Computed values

formula & symmetry & case & method & remark & result \\
\hline
3C-SiC & - & Al$_{C}$, at the chemical-potential limit giving the lowest formation energy, Δμ(Al) = 0 eV, Δμ(C) = -0.59 eV (elemental references) & r²SCAN with HSE06 band edges & an unsure finite-size correction; not checked against measurements & ΔE$_{f}$(q = +5) with the Fermi energy at the VBM 3.46 eV; ΔE$_{f}$(q = +4) with the Fermi energy at the VBM 3.57 eV; ΔE$_{f}$(q = +3) with the Fermi energy at the VBM 3.96 eV \\
hydrogen interstitial defect in a-Ga-Zn-O, Ga/Zn = 1/2 & - & - & DD-PBE0 & a learned potential made the glass; not checked against measurements; leaves out levels buried in the valence band; some of its traps are shallow in r2SCAN, and may ionise in a larger cell & standard deviation over sites of the filled Kohn-Sham defect level (charge -1, as a hydroxyl beside two trapped electrons) 0.47 eV \\
LuPdAl & P$\bar{6}$2m, No. 189 & - & r²SCAN with spin–orbit coupling + Boltzmann transport & the same calculation in r2SCAN missed its lab check; the phonons aren't converged; the lattice has imaginary phonons at 295 K in one or more functionals & electron-phonon resistivity at 673 K along [100] 93.6 μΩ-cm; phonon-limited electrical resistivity along c at 673 K 43.7 μΩ-cm; orientationally averaged phonon-limited resistivity at 673 K 67.8 μΩ-cm \\
F on O's site in amorphous Ga2O3 & - & at an O site originally bonded to Ga at 1.86 Å, Ga at 1.86 Å, Ga at 1.91 Å, Fermi level at the conduction band minimum, against ½F2 and ½O2 & DD-PBE0 & a learned potential made the glass; not checked against measurements; one site in one model; includes a lasting rearrangement of the glass & formation energy of the defect in the -1 charge state -0.40 eV \\
tetragonal (P42/nmc) ZrO$_{2}$ co-doped with Y on 6.25% and Ce on 3.12% of the cation sites, with compensating vacancies on 1.56% of the O sites & - & 0 GPa, Zr$_{29}$Y$_{2}$CeO$_{63}$ quasirandom supercell, single configuration & PBEsol & - & minimum pseudocubic lattice parameter 5.098 angstrom; length of the middle pseudocubic axis 5.108 angstrom; longest edge of the pseudocubic cell 5.159 angstrom \\
[Ag(NO$_{3}$)(H$_{2}$O)$_{3}$] (solvent: water) & - & distorted tetrahedral, singlet, ligand bound by 1 O; ligand, in any protonation state: nitrate & B3LYP-D4/C-PCM with no outer waters & - & highest normal-mode frequency (harmonic) 3838 cm^-1 \\
a-InGaZnO$_{4}$ obtained at a quenching rate of 3 K ps⁻¹ & - & O atom (bonded to 3 In and 1 Ga; 3.02 Å from the defect) at an O vacancy (charge 0; the missing O was bonded to 2 In and 1 Zn; nearest metals In at 1.8 Å, In at 1.9 Å, Zn at 2.0 Å, Ga at 3.0 Å and Zn at 3.4 Å) & LAK on r²SCAN geometries & such values missed their lab check; a learned potential made the glass & C_Q (e²qQ/h) of ¹⁷O 2.23 MHz \\
the reaction Ru(acac)3(g) + 3/2 SiH(CH3)3(g) → Ru(s) + 3/2 SiH3OC(CH3)(CHC(CH3)(O))(g) + 21/4 C2H4(g) + 3/2 CO2(g) & - & acac: acetylacetonate & rev-vdW-DF2 & this method missed its lab check, putting depositions too far uphill & ΔE$_{rxn}$ (electronic) 4.97 eV; thermodynamic driving force as ΔG of reaction at 200 °C, each gas at 1 bar 0.23 eV; thermodynamic driving force as ΔG of reaction at 300 °C, each gas at 1 bar -0.64 eV; thermodynamic driving force as ΔG of reaction at 400 °C, each gas at 1 bar -1.51 eV \\
GaN in the flat-layer P6_3/mmc-type hexagonal structure (planarity imposed), with Li on 2.08% and Zr on 4.17% of cation sites & - & 0 GPa, Ga$_{45}$Zr$_{2}$LiN$_{48}$ quasirandom supercell, single configuration & PBEsol & not checked against measurements & unit-cell edge length a 3.327 angstrom; cell parameter c 4.716 angstrom \\
Hf$_{0.5}$Zr$_{0.5}$O$_{2}$ in the tetragonal P42/nmc structure with Ba replacing 3.12% of the cations, charge-balanced by vacancies on 1.56% of the O sites & - & in-plane lattice fixed to the polar phase's (111) plane at +3% biaxial strain, most stable orientation of this phase, one Zr$_{16}$Hf$_{15}$BaO$_{63}$ special quasirandom structure & PBEsol & the same calculation in r2SCAN+rVV10 missed its lab check; the tetragonal cell is distorted, and is tetragonal only on average & tr(ε^S)/3 (static, relative) 31.2; out-of-plane static permittivity at fixed strain, fourfold axis about 55° from the film normal 25.9; smallest principal component of the clamped static dielectric tensor 25.6; middle eigenvalue of the static dielectric tensor at fixed strain 28.3; largest principal low-frequency dielectric constant, clamped (fixed strain) 39.8 \\
the gas-phase reaction As(OEt)3 + H2O → As(OH)(OEt)2 + EtOH & - & - & transition-state theory on CCSD(T)//ωB97M-V & not checked against measurements; the barrier from the reactants' complex may be much higher & lg(k′/s⁻¹) at 200 °C and 100 Pa coreactant partial pressure, pseudo-first-order -10.4; lg(k′/s⁻¹) at 300 °C and 100 Pa coreactant partial pressure, pseudo-first-order -8.2; lg(k′/s⁻¹) at 400 °C and 100 Pa coreactant partial pressure, pseudo-first-order -6.7 \\
Zn substituting for Li at a (11$\bar{2}$0)-oriented 180° domain wall in R3c LiNbO$_{3}$ & - & Y wall, defect charge +1, fractional position (0.25, 0.25, 0.25) in the non-polar parent's rhombohedral cell, areal density one defect per 82 Å² & r²SCAN on r²SCAN+rVV10 geometries & not checked against measurements; uncorrected for its images' field, which can attract the wall & defect binding energy at the domain wall, where positive values favor binding 0.008 eV; abs(E$_{domain}$ 1 − E$_{domain}$ 2) of the defect 0.001 eV \\
reactant-complex minimum on the gas-phase potential energy surface for the oxidative addition Ru(C$_{6}$H$_{6}$) + CH$_{3}$OH → RuH(C$_{6}$H$_{6}$)(CH$_{3}$O) & - & spin multiplicity 3 & r²SCAN-D4//ωB97X-D3(BJ) (ωB97X-V for some structures) & not checked against measurements & enthalpy relative to the separated reactants at 298 K -72.6 kJ/mol \\
gas-phase dissociative electron attachment e⁻ + GaCl2(OtBu) → GaCl2⁻ + OtBu & - & - & ωB97M-V//ωB97X-D3(BJ) & not checked against measurements & 0 K thermochemical threshold energy 0.60 eV \\
neutral Ni atom interacting with a neutral Mo atom in vacuum & - & lowest-lying state found, unrestricted orbitals & scalar-relativistic CCSD(T) & unlike r2SCAN's & number of spin-up minus spin-down electrons with the atoms 2.2 Å apart 6 \\
the reaction CH3CH(CH3)NC(CH2)NCH(CH3)CH3* → CH3CH(CH3)NCCH2* + CH3CH(CH3)N* on Si-terminated CoSi2(111) & - & - & rev-vdW-DF2 & this method missed its lab check & activation energy from the adsorbed reactant 0.95 eV \\
TiSi$_{2}$ as a non-crystalline solid & - & liquid-quenched & LDA on PBEsol geometries & a learned potential made the glass & DOS at E$_{F}$ 0.51 states/(eV atom); energy above the Fddd crystal 0.284 eV/atom \\
[MoF$_{3}$(OH)$_{3}$]²⁻ anion in water & - & octahedral triplet, two unpaired electrons & ωB97M-V/SMD//B3LYP-D4 with 12 explicit outer waters & a species may have a lower form & total charge on the outer waters from IAO population analysis -0.51 e \\
rutile TiO$_{2}$ with 2 Al_Ti and 1 V_O per 8-f.u. cell & - & lowest arrangement found, (110) film strained 50% of the way to the lattice of SnO2, space group P1, the ideal rutile cell's axes a ≤ b & PBEsol & not checked against measurements; its symmetry isn't settled & unit-cell edge length a 4.545 angstrom; cell length b 4.547 angstrom; unit-cell edge length c 3.080 angstrom; cell volume per formula unit 31.82 Å3; largest departure of a unit-cell angle from 90° 0.9 ° \\
TaC & Fm$\bar{3}$m, No. 225 & vacancy-mediated cobalt diffusion, occupying the Ta lattice site, associated with a missing Ta atom & r2SCAN & not checked against measurements & binding energy of the solute–vacancy pair (positive values mean binding) -0.08 eV \\
(001)-oriented SnF$_{4}$ surface & - & reaction Sn* + 4 F* + CH4(g) → Sn vacancy + SnF3(CH3)(g) + HF(g) at a top Sn atom (originally bonded to 6 F), simulation cell with a 1.65 nm² cross-section parallel to the surface & r²SCAN+rVV10 & this method missed its lab check on which materials etch & overall reaction energy per atom removed 4.87 eV \\
magnesium- and hafnium-codoped wurtzite Al$_{0.75}$Sc$_{0.25}$N, with 2.08% and 2.08% of cation sites occupied, respectively & - & zero external stress, random alloy modelled by one Al$_{34}$Sc$_{12}$HfMgN$_{48}$ SQS, no domain walls & r2SCAN & the same calculation in r2SCAN+rVV10 missed its lab check & 33 component of the piezoelectric strain tensor d 14.6 pm/V; 31 component of the piezoelectric strain tensor d -5.4 pm/V; 15 component of the piezoelectric strain tensor d -2.6 pm/V; effective piezoelectric coefficient d33,f of a clamped film along c 8.98 pm/V \\
hydroxylated MgO(111) surface with 13.1 bridging OH groups per nm² & - & Cl atom (bonded to Al; accepting 2 H bonds from O) of intact adsorbed AlMe2Cl, θ = 1.09 nm⁻² & r²SCAN+rVV10 & - & internuclear distance of the chlorine-aluminum bond 2.23 angstrom; shortest accepted hydrogen-bond distance r(H···A) with O as donor 2.39 angstrom; height above the topmost non-hydrogen atom of the adsorbate-free surface 2.9 angstrom \\
amorphous oxide of In and Ga in the atomic ratio 3:1 & - & O atom (bonded to 2 In and 1 Ga; 2.95 Å from the defect) at an O vacancy holding one H (charge +1; as H on metal; the missing O was bonded to 3 In and 1 Ga; nearest metals In at 2.1 Å, In at 2.4 Å, In at 2.5 Å, Ga at 3.2 Å and Ga at 3.4 Å) & HSE06 on r²SCAN geometries & such values missed their lab check; a learned potential made the glass; includes a lasting rearrangement of the glass & C_Q (e²qQ/h) of ¹⁷O 5.26 MHz \\
β-Si$_{3}$N$_{4}$(0001) covered with NH$_{2}$ (6.0 nm⁻²) and NH (6.0 nm⁻²) & - & band of the symmetric N-C stretch of CH3 bonded to N (mixed with the rock of CH3 bonded to N; one mode per cell) at the reacting site after the step N-H* + SiMe2(NMe2)2 → N-SiMe2(NMe2)* + HNMe2, cell covering 1.5 square nanometres & PBEsol & not checked against measurements; the product may have lower forms; rough, from few k-points & IR intensity per cell summed over both in-plane directions 110 km/mol \\
the aqueous cleavage of the Ge-Ge bond of Ge(OH)3-GeH3 (a cluster model of germanium) by HF2⁻ & - & 3 further explicit waters, etchant at 1 mol/L, associative path & ωB97M-V/C-PCM//B3LYP-D4 & this method missed its lab check & relative Gibbs energy of the post-reaction complex (25 °C, separated reactants as zero) -19.9 kJ/mol \\
monoclinic (P21/c) ZrO2 with Gd on 6.25% of the cation sites and compensating vacancies on 1.56% of the O sites & - & clamped to the polar phase's (111) plane at +1% biaxial strain, in its own lowest orientation, one quasi-random Zr30Gd2O63 cell & LDA & not checked against measurements & energy relative to the polar orthorhombic Pca2_1 film 34.2 meV per formula unit \\
(001)-oriented ferroelectric PbTiO$_{3}$ film (P4mm) sandwiched between short-circuited cobalt-terminated CoAl(001) electrodes & - & 17 cation planes thick, ending in TiO2, CsCl-type CoAl strained to fit the film, abrupt single-domain model, at the interface that the polarization points toward & r²SCAN+rVV10 & not checked against measurements & area-normalised count of contacts from film oxygen to electrode cobalt 13.3 per nm²; d$_{min}$(O_film–Co_electrode) 1.92 angstrom; mean interfacial bond length between film O and electrode Co 1.92 angstrom; area-normalised count of contacts from film titanium to electrode cobalt 26.6 per nm²; d$_{min}$(Ti_film–Co_electrode) 2.58 angstrom; mean interfacial bond length between film Ti and electrode Co 2.58 angstrom \\
Si$_{2}$ON$_{2}$ & Cmc2$_{1}$, No. 36 & Rh$_{Si}$ & DD-RSH-CAM & the carriers may be the host's own; a charge may not be stable & maximum stable charge state 3 e \\
gaseous SnCl2(OH) & - & name: dichloro(hydroxo)tin & ωB97M-V without VV10//ωB97X-D3(BJ) & not checked against measurements & isotropic static electronic polarizability 11.1 Å3 \\
3-atom Ir nucleus on a W(110) substrate & - & minimum-energy surface-parallel geometry & r²SCAN+rVV10 & - & shortest Ir-Ir internuclear distance in the cluster 2.75 angstrom; minimum distance to surface W atoms 2.44 angstrom; Bader net charge on the supported cluster (positive = electron-deficient) -2.42 e; total Hirshfeld spin moment of the cluster 0.0 μB; adhesion energy relative to the free cluster frozen in its supported geometry (positive = bound) 18.39 eV \\
gas-phase reaction SiCl3OC(CH3)(CHC(CH3)(O)) → SiCl3OC(CH3)(CHC(CH2)(O)) + H & - & - & a collision-limit estimate on r²SCAN-D4//PBE0-D3(BJ) with Lindemann falloff & not checked against measurements & log₁₀ k$_{ub}$ (s⁻¹), upper bound at T = 300 °C and p(N$_{2}$) = 100 Pa -16.6 \\